First-principles data

| Crystal | Symmetry | System | Functional | Remark | Result | experiment |
|---|---|---|---|---|---|---|
| high-temperature tetragonal NbPO₅ | - | point defect V_Nb×, 28-atom cell | DFT-PBE | doubtful | maximum atom-resolved spin moment 1.317 μ_B | - |
| ScZr₂C₃ | I4/mmm, tetragonal | - | PET-OMAD-S (machine-learned potential) | - | min. optical phonon freq. at Γ (imag. as negative) 157.0 cm⁻¹ | - |
| W₂Mo₂Ge₃Si₅ | Pm, monoclinic | point defect V_Mo× (next to 5 Ge and 5 Si), 24-atom cell, from the pure elements | TPSS | doubtful: it includes the strain energy of another functional's geometry | defect formation enthalpy ΔHf 3.2 eV | - |
| WSSe | P-3m1 | neutral Se-on-S antisite, 24-atom cell, from the pure elements | PBE+D3(BJ) | - | defect formation enthalpy ΔHf 0.6 eV | - |
| Cu₂H | C2/m, monoclinic | point defect Bᵢ×, 36-atom cell, H-rich | DFT-PBE | - | defect formation enthalpy ΔHf 1.9 eV | - |
| Al₄As₃PO₁₆ | I4̄, tetragonal | - | MACE-MPA-0 (machine-learned potential) | - | average volume per atom 17 Å3/atom | - |
| CsCl-type RuSi | - | (110) slab, 8.3 Å film | DFT-PBE | - | work function φ 4.9 eV | - |
| CuSnP₂ | I4̄2d, tetragonal | (110) slab, 3.9 Å film | DFT (LDA) | - | work function φ 5.4 eV | - |
| TaSi₂ | I4/mmm, tetragonal | (001) slab, 12.3 Å film | DFT-PBE | - | work function φ 4.2 eV | TaSi2 (P6222): work function 4.71 eV (298 K) |
| Sn₄PbS₃Te₂ | R3m, rhombohedral | (112̄0) slab, 4.3 Å film | PET-OMAD-S (machine-learned potential) | - | surface energy γ 0.2 J/m² | - |
| In2Ga4AlSb7 | R3m | - | PET-MAD-S 1.6 (machine-learned potential) | - | formation energy -0.2 eV/atom | - |
| Sr₂TiSnO₆ | I4/m, tetragonal | (100) slab, 11.3 Å film | DFT-r2SCAN | - | valence band maximum below the vacuum level 6.5 eV | - |
| TiRuO₄ | Cmmm, orthorhombic | point defect N_O (next to 2 Ru and 1 Ti), 12.5% N | DFT-PBE | - | D(E) averaged from about 0.4 eV below to about 0.4 eV above EF 0.304 states/eV per atom | - |
| In2AlSb2As | P3m1 | (11-20) surface, 4.4 Å film | DFT-PBE | doubtful: it includes the strain energy of another functional's geometry | surface energy γ 0.3 J/m² | - |
| KF | Fm3̄m, cubic | (001) slab, 13.5 Å film | DFT-PBEsol | - | theoretical direct band gap 5.381 eV | bulk KF (rocksalt, Fm-3m): band gap 10.7 eV |
| rock-salt TiN | Fm-3m | - | DFT-PBEsol | - | D(E) averaged from about 0.2 eV below to about 0.2 eV above EF 0.417 states/eV per atom; avg. Fermi velocity vF 7.153 10⁵ m/s | - |